First-principles data

Crystal, Space group, Method, Result
Cd2Hg4Se3S3, P1, DFT (r2SCAN), mean distance from S to its 4 nearest neighbours 2.572 Å
Mg4Hg6Te3S5Se2, C2, hybrid DFT (HSE06), mean distance from S to its 4 nearest neighbours 2.567 Å; mean distance from Te to its 4 nearest neighbours 2.784 Å
OsSbS, P21/c, hybrid DFT (HSE06), mean distance from S to its 4 nearest neighbours 2.408 Å
Sc2Ag2Ti2Se5S3, Cm, DFT (r2SCAN), mean distance from S to its 4 nearest neighbours 2.508 Å; mean distance from Se to its 4 nearest neighbours 2.632 Å
Mg2Cd2Zn2Se5S, C2, DFT (PBEsol), mean distance from S to its 4 nearest neighbours 2.415 Å; mean distance from Se to its 4 nearest neighbours 2.554 Å
Hg3Zn3S4Te2, Cm, hybrid DFT (HSE06), mean distance from S to its 4 nearest neighbours 2.517 Å
GeCr2VSe2S4, P1, DFT (PBEsol), mean distance from S to its 4 nearest neighbours 2.427 Å
MgCd3Zn2Te5S, Cm, hybrid DFT (HSE06), mean distance from S to its 4 nearest neighbours 2.512 Å; mean distance from Te to its 4 nearest neighbours 2.773 Å
niobium sulfide Nb2S3, C2/m, DFT (PBEsol), mean distance from S to its 4 nearest neighbours 2.496 Å
Ag2Al2SO3, C2, DFT (PBEsol), mean distance from S to its 4 nearest neighbours 2.401 Å; mean distance from O to its 4 nearest neighbours 2.102 Å
AgCuIn2Te3S, Cm, DFT (r2SCAN), mean distance from S to its 4 nearest neighbours 2.477 Å; mean distance from Te to its 4 nearest neighbours 2.756 Å
Ag2In2Se3S, Pc, hybrid DFT (HSE06), mean distance from S to its 4 nearest neighbours 2.525 Å; mean distance from Se to its 4 nearest neighbours 2.642 Å